First-principles data

formula & space group & functional & V/N [Å3/atom] \\
\hline
ordered Sn$_{0.375}$Ge$_{0.625}$ & No. 8 & PET-MAD-S 1.6 (machine-learned potential) & 27.6 \\